Computed values

According to SCAN, ZrMn6Al3As3 (zirconium manganese aluminum arsenide) (space group P-6m2) (+3% equibiaxial strain in (0001)) has a density of states within about 0.4 eV of the Fermi level of 0.412 states/eV per atom, a spin polarisation near the Fermi level of -20.12 % and a largest spin moment on one atom of 2.504 μB.